| compound | case | method | mean bond length of Zr (inside a domain) [Å] | mean bond length of Zr (at the wall) [Å] | mean bond length of Zr (at the moving wall's transition state) [Å] |
|---|---|---|---|---|---|
| 180° wall with an (100) wall plane in the polar o-phase (Pca2_1) of ZrO₂ | tetragonal pattern, in-register polar layers, -2% biaxial strain perpendicular to the polar axis | r2SCAN+rVV10 | 2.143 | 2.138 | 2.145 |